When a gain peak (mostly the O-H stretch of weakly hydrogen-bonded OH bonded to Si) in the infrared difference spectrum (after less before, reacting groups only, field normal to the surface, 20 cm-1 line width) of the step O-HfCl3* + H2Se → O-HfCl2(SeH)* + HCl (earlier: HfCl4 binds at O-H and loses Cl as HCl) on hydroxylated α-cristobalite SiO2(101) (single silanols, 4.9 OH/nm²) (1.6 nm² cell) is calculated with r²SCAN+rVV10 (remark: such values missed their lab check in r2SCAN+rVV10; the product may have lower forms), the harmonic frequency is 3404 cm⁻¹.